InGaZnO4 (amorphous, quench rate = 3 K/ps), In atom (bonded to 6 O; 2.56 Å from the defect) at interstitial H (charge -1; as a hydroxyl; nearest metals Zn at 2.2 Å, In at 2.6 Å, Ga at 2.6 Å, In at 2.7 Å and In at 2.8 Å)
functional: LAK on r2SCAN geometries
remark: such values missed their lab check, which had only other elements; a learned potential made the glass; metals trap two of the electrons, and in HSE06 such forms are almost never as stable as charge +1; includes a lasting rearrangement of the glass
quadrupole coupling C_Q of ¹¹⁵In: 60 MHz